Calculated properties

| crystal | symmetry | system | theory | remark | ω$_{max}$(Γ) [cm⁻¹] |
|---|---|---|---|---|---|
| SrCaAg2Zn2Si4 | C222 | - | DFT-PBEsol | without LO-TO splitting | 429 |
| Ti2Bi | I4/mmm | - | DFT-r2SCAN | without LO-TO splitting | 270 |
| H5NF2 | Imm2 | - | PBEsol+D3(BJ) | without LO-TO splitting | 3257 |
| Mo$_{6}$B$_{3}$C | #38 | - | DFT-PBEsol | without LO-TO splitting | 587 |
| CdZn$_{4}$S$_{3}$Te$_{2}$ | #160 | under biaxial strain of -0.75% in the (11$\bar{2}$0) plane | DFT-r2SCAN | without LO-TO splitting | 335 |
| SnGeSe$_{4}$ | #12 | (100) in-plane biaxial strain of +1.5%, no out-of-plane cell relaxation | optB88-vdW | without LO-TO splitting | 235 |
| barium monoaluminate | #40 | - | DFT-r2SCAN | without LO-TO splitting | 946 |
| Sc2H2IBr3 | P3m1 | - | PET-MAD-S 1.6+D3(BJ) (machine-learned potential) | without LO-TO splitting | 998 |